Computed values

Crystal, Symmetry, Theory, Lowest optical-branch frequency at the BZ center (negative for an imaginary mode) [cm-1]
NaBiF2Br2, P4mm, GGA-PBE, -42.51